Q: What does LC-ωPBE-D3(BJ)/SMD//B3LYP-D4 give for the aqueous cleavage of the Si-O bond of Si(NH2)2(OH)-OSiH3 (a cluster model of silicon oxynitride) by HO2⁻ (keeping its O-O bond) (3 further explicit waters, etchant at 1 mol/L, associative path) (remark: this method missed its lab check; probably overstates the barrier, as another protonated group would leave first)?
A: The Gibbs free energy of activation ΔG‡ at 25 °C for the greatest climb from the reactants or any previously reached minimum (whether or not on the path) is 62.0 kJ/mol and the log10 of the Eyring rate constant per bond (s⁻¹) at 25 °C and 1 M etchant is 1.9.

Q: What does ωB97M-V/SMD//B3LYP-D4 give for the aqueous cleavage of the Ti-N bond of Ti(OOH)(OH)2-NHTi(OH)3 (a cluster model of titanium nitride in peroxide) by HO2⁻ (keeping its O-O bond) (3 additional explicit waters, etchant concentration 1 mol/L, via initial coordination of the entering group to the metal) (remark: this method missed its lab check; the metal has fewer neighbors than in many solids, so may react far more easily than its film; the metal may hold too few waters; ωB97M-V's barriers on metals are below measured ones; forms with a further bridge, which can be much lower, were left out)?
A: The effective activation Gibbs energy at 25 °C (maximum rise above the lowest preceding minimum, reactants included) is 35.7 kJ/mol and the log10 of the Eyring rate constant per bond (s⁻¹) at 25 °C and 1 M etchant is 6.5.

Q: What does LC-ωPBE-D3(BJ)/SMD//B3LYP-D4 give for aqueous scission of the Ge-Ge bond in Ge(OH)-Ge by HF<sub>2</sub>⁻ at the corner of a 10-atom germanium cage terminated with H, a cluster model of Ge (111) (3 additional explicit water molecules, 1 M etchant, associative pathway, not the lowest path found) (remark: this method missed its lab check; rough, as a constrained structure stands in for a saddle; ωB97M-V's barriers for Ge and SiGe are far above those from measured etch rates)?
A: The effective activation Gibbs energy at 25 °C (maximum rise above the lowest preceding minimum, reactants included) is 158.2 kJ/mol.

Task: estimate the PBE0-D3(BJ)/SMD//B3LYP-D4 result for Si–O bond cleavage in the low-k organosilicate cluster model Si(CH<sub>3</sub>)(OH)<sub>2</sub>–OSi(OH)<sub>3</sub> by HF with HCl in aqueous solution (3 more waters included explicitly, 1 mol dm⁻³ etchant with its components already associated, proceeds associatively) (remark: this method missed its lab check).
Answer: effective activation Gibbs energy at 25 °C (maximum rise above the lowest preceding minimum, reactants included) 47.1 kJ/mol and log10(k<sub>Eyring</sub>/s⁻¹) per bond at 25 °C with 1 mol/L pre-associated etchant 4.5

Task: estimate the r2SCAN-D4/SMD//B3LYP-D4 result for aqueous-phase rupture of the Ge–Si linkage in GeH<sub>2</sub>(OH)-SiH<sub>3</sub>, a cluster mimicking SiGe, by HF<sub>2</sub>⁻ in the presence of NH<sub>4</sub>⁺ (explicit solvation by 3 extra waters, 1 molar etchant in preassociated form, direct channel, not via an adduct) (remark: this method missed its lab check; ωB97M-V's barriers for Ge and SiGe are far above those from measured etch rates).
Answer: effective activation Gibbs energy at 25 °C (maximum rise above the lowest preceding minimum, reactants included) 142.8 kJ/mol and log10(k<sub>Eyring</sub>/s⁻¹) per bond at 25 °C with 1 mol/L pre-associated etchant -12.2

Task: estimate the ωB97M-V/SMD//B3LYP-D4 result for the cleavage of the Si–O bond in the Al silicate model cluster Si(OH)<sub>3</sub>-OAl(OH)<sub>2</sub>(H<sub>2</sub>O) by aqueous HF<sub>2</sub>⁻ (1 M etchant, 3 more waters treated explicitly, associative channel) (remark: this method missed its lab check; the metal has fewer neighbors than in many solids, so may react far more easily than its film; the metal may hold too few waters; forms with a further bridge, which can be much lower, were left out).
Answer: effective activation Gibbs energy at 25 °C (maximum rise above the lowest preceding minimum, reactants included) 62.5 kJ/mol and log10 of the Eyring rate constant per bond (s⁻¹) at 25 °C and 1 M etchant 1.8

Task: estimate the LC-ωPBE-D3(BJ)/SMD//B3LYP-D4 result for the Ge-Ge bond-breaking step in germanium etching by aqueous F⁻ (cluster model Ge(GeH<sub>3</sub>)(OH)<sub>2</sub>-GeH<sub>3</sub>) (1 M etchant, 2 more waters treated explicitly, associative channel) (remark: this method missed its lab check; ωB97M-V's barriers for Ge and SiGe are far above those from measured etch rates).
Answer: effective activation Gibbs energy at 25 °C (maximum rise above the lowest preceding minimum, reactants included) 119.0 kJ/mol and log10 of the Eyring rate constant per bond (s⁻¹) at 25 °C and 1 M etchant -8.0

Q: What does PBE0-D3(BJ)/SMD//B3LYP-D4 give for the aqueous cleavage of the Si-O bond of SiF3-OZr(OH)3 (a cluster model of a silicate of Zr) by HF (3 further explicit waters, etchant at 1 mol/L, associative path) (remark: this method missed its lab check; the metal has fewer neighbors than in many solids, so may react far more easily than its film; the metal may hold too few waters; forms with a further bridge, which can be much lower, were left out)?
A: The effective activation Gibbs energy at 25 °C (maximum rise above the lowest preceding minimum, reactants included) is 39.4 kJ/mol and the log10 of the Eyring rate constant per bond (s⁻¹) at 25 °C and 1 M etchant is 5.9.

Q: What does r2SCAN-D4/SMD//B3LYP-D4 give for Sn(OH)<sub>3</sub>–OSn(OH)<sub>3</sub> + H2O (aqueous Sn–O cleavage assisted by NH<sub>3</sub>, SnO<sub>2</sub> cluster model) (with 3 extra water molecules treated explicitly, 1 mol L⁻¹ etchant, via hydrolysis) (remark: this method missed its lab check; the metal has fewer neighbors than in many solids, so may react far more easily than its film; the metal may hold too few waters; ωB97M-V's barriers on metals are below measured ones; forms with a further bridge, which can be much lower, were left out)?
A: The effective activation Gibbs energy at 25 °C (maximum rise above the lowest preceding minimum, reactants included) is 48.1 kJ/mol and the log10 of the Eyring rate constant per bond (s⁻¹) at 25 °C and 1 M etchant is 4.4.

Q: What does ωB97M-V/C-PCM//B3LYP-D4 give for the oxidation of SiH<sub>3</sub>-H at the Si-H bond by aqueous H<sub>2</sub>O<sub>2</sub> in the presence of HF (microsolvated with 3 more H2O, 1 mol/L etchant, pre-formed etchant complex, alternative route, oxidation in several steps) (remark: this method missed its lab check)?
A: The effective activation Gibbs energy at 25 °C (maximum rise above the lowest preceding minimum, reactants included) is 142.9 kJ/mol.

Task: estimate the ωB97M-V/SMD//B3LYP-D4 result for the aqueous cleavage of the Ga-N bond of Ga(OH)F(H2O)-NHGa(OH)2(H2O) (a cluster model of GaN) by OH⁻ (3 further explicit waters, etchant at 1 mol/L, hydrolysis) (remark: this method missed its lab check; the metal has fewer neighbors than in many solids, so may react far more easily than its film; the metal may hold too few waters; ωB97M-V's barriers on metals are below measured ones; forms with a further bridge, which can be much lower, were left out).
Answer: effective activation Gibbs energy at 25 °C (maximum rise above the lowest preceding minimum, reactants included) 54.4 kJ/mol and log10 of the Eyring rate constant per bond (s⁻¹) at 25 °C and 1 M etchant 3.3

Task: estimate the r2SCAN-D4/SMD//B3LYP-D4 result for the aqueous hydrolysis of the Si-O bond of Si(NH<sub>2</sub>)(OH)<sub>2</sub>-OSiH<sub>3</sub> (SiON cluster model) assisted by NH<sub>3</sub> (1 M etchant, 3 more waters treated explicitly, associative channel) (remark: this method missed its lab check; probably overstates the barrier, as another protonated group would leave first).
Answer: Gibbs free energy of activation ΔG‡ at 25 °C for the greatest climb from the reactants or any previously reached minimum (whether or not on the path) 52.9 kJ/mol and log10 of the Eyring rate constant per bond (s⁻¹) at 25 °C and 1 M etchant 3.5

Q: What does PBE0-D3(BJ)/SMD//B3LYP-D4 give for the aqueous cleavage of the Si-N bond of Si(NH2)3-NH2 (a cluster model of silicon nitride) by F⁻ (6 further explicit waters, etchant at 1 mol/L, associative path) (remark: this method missed its lab check; ωB97M-V's Si-N barriers are far below those from measured etch rates)?
A: The effective activation Gibbs energy at 25 °C (maximum rise above the lowest preceding minimum, reactants included) is 42.1 kJ/mol and the log10 of the Eyring rate constant per bond (s⁻¹) at 25 °C and 1 M etchant is 5.4.

Q: What does LC-ωPBE-D3(BJ)/SMD//B3LYP-D4 give for Si–N bond rupture upon H<sub>3</sub>PO<sub>4</sub> attack on the silicon nitride model compound SiF<sub>3</sub>-N(SiH<sub>3</sub>)<sub>2</sub> in aqueous media (2 additional explicit water molecules, 1 M etchant, associative pathway, not the lowest path found) (remark: this method missed its lab check; ωB97M-V's Si-N barriers are far below those from measured etch rates)?
A: The effective activation Gibbs energy at 25 °C (maximum rise above the lowest preceding minimum, reactants included) is 34.5 kJ/mol.

Task: estimate the r2SCAN-D4/SMD//B3LYP-D4 result for water attack on cluster-modeled SiO<sub>2</sub> (Si(OH)F<sub>2</sub>-OSiH<sub>3</sub>) with Si-O bond rupture in aqueous solution (no explicit water beyond the model, etchant concentration 1 mol·L⁻¹, secondary associative path (not the lowest found)) (remark: this method missed its lab check; the vibrations don't confirm a saddle).
Answer: effective activation Gibbs energy at 25 °C (maximum rise above the lowest preceding minimum, reactants included) 113.5 kJ/mol

Q: What does r2SCAN-D4/SMD//B3LYP-D4 give for the aqueous oxidation of the Si-Si bond of Si(OH)2-Si on an edge of a ten-atom cage cut from silicon and capped with H, as on a (100) face (a cluster model of silicon) by H2O2 with NH3 (3 further explicit waters, etchant at 1 mol/L, its parts already together, multistep oxidation) (remark: this method missed its lab check)?
A: The effective activation Gibbs energy at 25 °C (maximum rise above the lowest preceding minimum, reactants included) is 36.4 kJ/mol and the log10(k<sub>Eyring</sub>/s⁻¹) per bond at 25 °C with 1 mol/L pre-associated etchant is 6.4.

Q: What does ωB97M-V/SMD//B3LYP-D4 give for Si-O bond breaking by OH⁻(aq) in SiO<sub>2</sub> modeled as a Si(OH)<sub>3</sub>-OSi(OSiH<sub>3</sub>)<sub>3</sub> cluster (1 M etchant, 3 more waters treated explicitly, associative channel) (remark: this method missed its lab check)?
A: The effective activation Gibbs energy at 25 °C (maximum rise above the lowest preceding minimum, reactants included) is 52.2 kJ/mol, the log10 of the Eyring rate constant per bond (s⁻¹) at 25 °C and 1 M etchant is 3.7 and the dilute-limit log k at 25 °C (k = second-order Eyring rate constant per bond in M⁻¹ s⁻¹) is 6.6.

Task: estimate the LC-ωPBE-D3(BJ)/SMD//B3LYP-D4 result for the aqueous reaction of the H<sub>2</sub>PO<sub>4</sub>⁻ ion with Al(OH)<sub>2</sub>(H<sub>2</sub>O)–OSi(OH)<sub>3</sub> (a molecular model of aluminum silicate) to cleave the Al–O linkage (pathway other than the lowest located, new ligand first coordinates at the metal center, 3 additional waters treated explicitly, 1 molar etchant) (remark: this method missed its lab check; the metal has fewer neighbors than in many solids, so may react far more easily than its film; the metal may hold too few waters; ωB97M-V's barriers on metals are below measured ones; forms with a further bridge, which can be much lower, were left out).
Answer: effective activation Gibbs energy at 25 °C (maximum rise above the lowest preceding minimum, reactants included) 43.5 kJ/mol

Task: estimate the ωB97M-V/SMD//B3LYP-D4 result for the aqueous cleavage of the Si-O bond of Si(OH)2F-OSi(OH)3 (a cluster model of SiO2) by H3PO4 (4 further explicit waters, etchant at 1 mol/L, associative path) (remark: this method missed its lab check).
Answer: effective activation Gibbs energy at 25 °C (maximum rise above the lowest preceding minimum, reactants included) 61.6 kJ/mol, log10 of the Eyring rate constant per bond (s⁻¹) at 25 °C and 1 M etchant 2.0 and dilute-limit log k at 25 °C (k = second-order Eyring rate constant per bond in M⁻¹ s⁻¹) 2.0

Q: What does DLPNO-CCSD(T)/CBS//B3LYP-D4 plus ωB97M-V/SMD solvation give for the aqueous cleavage of the Si-O bond of Si(OH)3-OH by acid hydrolysis with H3O⁺ (4 further explicit waters, etchant at 1 mol/L, associative path) (remark: this method missed its lab check; probably too high, as the hydronium must stay beside the bond)?
A: The effective activation Gibbs energy at 25 °C (maximum rise above the lowest preceding minimum, reactants included) is 75.8 kJ/mol and the log10 of the Eyring rate constant per bond (s⁻¹) at 25 °C and 1 M etchant is -0.5.

Task: estimate the LC-ωPBE-D3(BJ)/SMD//B3LYP-D4 result for the oxidation of the Ge–Si bond in Ge(SiH<sub>3</sub>)<sub>3</sub>-SiH<sub>3</sub> (a cluster model of SiGe) by aqueous H<sub>2</sub>O<sub>2</sub> in the presence of NH<sub>3</sub> (microsolvated with 3 more H2O, 1 mol/L etchant, pre-formed etchant complex, alternative route, oxidation in several steps) (remark: this method missed its lab check; ωB97M-V's barriers for Ge and SiGe are far above those from measured etch rates).
Answer: effective activation Gibbs energy at 25 °C (maximum rise above the lowest preceding minimum, reactants included) 83.5 kJ/mol

Q: What does ωB97M-V/C-PCM//B3LYP-D4 give for the aqueous cleavage of the Si-N bond of SiF2-NH in the ring SiF2NH(SiH2NH) (a cluster model of silicon nitride) by HF2⁻ (3 further explicit waters, etchant at 1 mol/L, associative path) (remark: this method missed its lab check; rough, as its top isn't a saddle; ωB97M-V's Si-N barriers are far below those from measured etch rates)?
A: The effective activation Gibbs energy at 25 °C (maximum rise above the lowest preceding minimum, reactants included) is 31.7 kJ/mol and the log10 of the Eyring rate constant per bond (s⁻¹) at 25 °C and 1 M etchant is 7.2.

Q: What does LC-ωPBE-D3(BJ)/SMD//B3LYP-D4 give for H<sub>3</sub>O⁺-promoted hydrolysis of the Si–O bond in the Al silicate model cluster Si(OH)<sub>3</sub>-OAl(OH)<sub>2</sub>(H<sub>2</sub>O) in water (1 M etchant, 3 more waters treated explicitly, associative channel) (remark: this method missed its lab check; the metal has fewer neighbors than in many solids, so may react far more easily than its film; the metal may hold too few waters; forms with a further bridge, which can be much lower, were left out)?
A: The effective activation Gibbs energy at 25 °C (maximum rise above the lowest preceding minimum, reactants included) is 68.5 kJ/mol and the log10 of the Eyring rate constant per bond (s⁻¹) at 25 °C and 1 M etchant is 0.8.

Q: What does r2SCAN-D4/SMD//B3LYP-D4 give for the reaction of H<sub>3</sub>PO<sub>4</sub> with the titanium silicate model compound TiF<sub>3</sub>-OSi(OH)<sub>3</sub> to break the Ti–O bond under aqueous conditions (3 additional explicit waters, etchant concentration 1 mol/L, via initial coordination of the entering group to the metal) (remark: this method missed its lab check; the metal has fewer neighbors than in many solids, so may react far more easily than its film; the metal may hold too few waters; ωB97M-V's barriers on metals are below measured ones; forms with a further bridge, which can be much lower, were left out)?
A: The effective activation Gibbs energy at 25 °C (maximum rise above the lowest preceding minimum, reactants included) is 51.1 kJ/mol and the log10 of the Eyring rate constant per bond (s⁻¹) at 25 °C and 1 M etchant is 3.8.

Q: What does ωB97M-V/C-PCM//B3LYP-D4 give for aqueous-phase Sn–O bond cleavage of Sn(OH)<sub>3</sub>–OIn(OH)<sub>2</sub>(H<sub>2</sub>O) by the HF<sub>2</sub>⁻ anion (IGZO/ITO-type cluster model of an oxide of In, Ga, Zn or Sn) (3 additional explicit waters, etchant concentration 1 mol/L, via initial coordination of the entering group to the metal) (remark: this method missed its lab check; the metal has fewer neighbors than in many solids, so may react far more easily than its film; the metal may hold too few waters; ωB97M-V's barriers on metals are below measured ones; forms with a further bridge, which can be much lower, were left out)?
A: The effective activation Gibbs energy at 25 °C (maximum rise above the lowest preceding minimum, reactants included) is 75.3 kJ/mol and the log10 of the Eyring rate constant per bond (s⁻¹) at 25 °C and 1 M etchant is -0.4.

Q: What does ωB97M-V/SMD//B3LYP-D4 give for the splitting of the germanium model compound Ge(GeH<sub>3</sub>)(OH)<sub>2</sub>-GeH<sub>3</sub> at the Ge-Ge bond by the HF<sub>2</sub>⁻ anion in water (1 M etchant, 3 more waters treated explicitly, associative channel) (remark: this method missed its lab check; ωB97M-V's barriers for Ge and SiGe are far above those from measured etch rates)?
A: The effective activation Gibbs energy at 25 °C (maximum rise above the lowest preceding minimum, reactants included) is 111.0 kJ/mol, the log10 of the Eyring rate constant per bond (s⁻¹) at 25 °C and 1 M etchant is -6.7 and the dilute-limit log k at 25 °C (k = second-order Eyring rate constant per bond in M⁻¹ s⁻¹) is -6.7.

Task: estimate the ωB97M-V/SMD//B3LYP-D4 result for aqueous-phase HF<sub>2</sub>⁻-induced Zn–O cleavage of Zn(OH)(H<sub>2</sub>O)<sub>2</sub>–OIn(OH)<sub>2</sub>(H<sub>2</sub>O) (a cluster representing an oxide of In, Ga, Zn or Sn, such as IGZO or ITO) (3 additional explicit waters, etchant concentration 1 mol/L, via initial coordination of the entering group to the metal) (remark: this method missed its lab check; the metal has fewer neighbors than in many solids, so may react far more easily than its film; the metal may hold too few waters; ωB97M-V's barriers on metals are below measured ones; forms with a further bridge, which can be much lower, were left out).
Answer: Gibbs free energy of activation ΔG‡ at 25 °C for the greatest climb from the reactants or any previously reached minimum (whether or not on the path) 30.3 kJ/mol and log10 of the Eyring rate constant per bond (s⁻¹) at 25 °C and 1 M etchant 7.5

Task: estimate the LC-ωPBE-D3(BJ)/SMD//B3LYP-D4 result for the wet-etch reaction in which liquid water breaks the Si-Si bond of silicon modeled as a Si(SiH<sub>3</sub>)(OH)<sub>2</sub>-SiH<sub>3</sub> cluster (microsolvated by 6 additional waters, in pure water, associative channel, not the lowest located) (remark: this method missed its lab check).
Answer: effective activation Gibbs energy at 25 °C (maximum rise above the lowest preceding minimum, reactants included) 97.4 kJ/mol

Task: estimate the LC-ωPBE-D3(BJ)/SMD//B3LYP-D4 result for the aqueous cleavage of the Si-Ge bond of Si(OH)2F-GeH3 (a cluster model of SiGe) by water (3 further explicit waters, in pure water, associative path) (remark: this method missed its lab check; ωB97M-V's barriers for Ge and SiGe are far above those from measured etch rates).
Answer: effective activation Gibbs energy at 25 °C (maximum rise above the lowest preceding minimum, reactants included) 86.5 kJ/mol and per-bond log10 TST rate (rate in s⁻¹) in water alone at T = 25 °C -2.4

Task: estimate the LC-ωPBE-D3(BJ)/SMD//B3LYP-D4 result for the aqueous cleavage of the Si-O bond of Si(OH)3-OB(OH)3⁻ (a cluster model of borosilicate glass) by water (helped by NH3) (1 M etchant, 3 more waters treated explicitly, associative channel) (remark: this method missed its lab check).
Answer: effective activation Gibbs energy at 25 °C (maximum rise above the lowest preceding minimum, reactants included) 64.6 kJ/mol and log10 of the Eyring rate constant per bond (s⁻¹) at 25 °C and 1 M etchant 1.5

Task: estimate the PBE0-D3(BJ)/SMD//B3LYP-D4 result for the aqueous cleavage of the Si-Si bond of SiH2(NH2)-SiH3 (a cluster model of silicon-rich nitride) by water (microsolvated by 3 additional waters, in pure water, associative channel, not the lowest located) (remark: this method missed its lab check).
Answer: effective activation Gibbs energy at 25 °C (maximum rise above the lowest preceding minimum, reactants included) 74.2 kJ/mol

Q: What does LC-ωPBE-D3(BJ)/SMD//B3LYP-D4 give for the aqueous cleavage of the Si-N bond of Si(NH2)2(OH)-N(SiH3)2 (a cluster model of silicon nitride) by OH⁻ with N(CH3)4⁺ (3 further explicit waters, etchant at 1 mol/L, its parts already together, associative path) (remark: this method missed its lab check; ωB97M-V's Si-N barriers are far below those from measured etch rates)?
A: The effective activation Gibbs energy at 25 °C (maximum rise above the lowest preceding minimum, reactants included) is 67.4 kJ/mol and the log10(k<sub>Eyring</sub>/s⁻¹) per bond at 25 °C with 1 mol/L pre-associated etchant is 1.0.